First-principles data

2H-WSe₂ (-3% strain along [0001], no Poisson relaxation) was studied in rev-vdW-DF2, where its theoretical E_g equals 0.8 eV. In experiments on unstrained WSe2 (2H, P63/mmc), the band gap is 1.2 eV (bulk, indirect).

CsMg4PAs2 in P4/mmm was studied in GW (G0W0 from HSE06), where its theoretical E_g equals 2.2 eV.

NiHgF6 in R-3 was studied in B3LYP+SOC, where its theoretical E_g equals 3.5 eV.

Within hybrid DFT (HSE06), MgRb₂GeTe₄ in I4̄2m (-0.8% (100) biaxial strain) is found to have a theoretical E_g of 1.6 eV.

FeCo4Al3 in P4/mmm was studied in DFT (r2SCAN), where its theoretical E_g equals 0.0 eV.

Within hybrid DFT (HSE06), Pd in Fm3̄m (+2.4% uniaxial deformation along [110]) is found to have a theoretical E_g of 0.0 eV. In the lab, unstrained Pd (Fm-3m) shows a band gap of 0 eV (a metal, no gap).

La2Ir2Ni in Immm was studied in hybrid DFT (HSE06), where its theoretical E_g equals 0.0 eV.

Within AK13, Bi₃In₈P₅ in I4̄m2 is found to have a theoretical E_g of 0.0 eV.

WTaHf₂Si₂ in P4̄m2 was studied in r²SCAN+SOC, where its theoretical E_g equals 0.0 eV.

Within DFT (LDA), Sn₃HgPb₂Se₆ in C2/m (-3% strain along [010], no Poisson relaxation) is found to have a theoretical E_g of 0.0 eV.

PbMnF6 in R-3 was studied in DD-RSH-CAM, where its theoretical E_g equals 5.2 eV.

Within r²SCAN+D3(BJ)-ATM, Zn₂MgSrGe₂ in C2/m is found to have a theoretical E_g of 0.0 eV.